formula, space group, system, method, remark, inverse linear density of thermal kinks estimated at 25 °C with no kink–kink interaction [nm]
ruthenium (Ru), "P63/mmc, #194", "kink in the densely packed steps, which alternate between type A and type B, on the (0001) facet, averaged over type A and type B step edges, derived from high-index (-1 4 -3 25) without reconstruction, 9.4 Å between kinks, terraces of width 8.3 Å", RPBE on rescaled PBEsol geometries, the same calculation in r2SCAN+rVV10 missed its lab check, 6100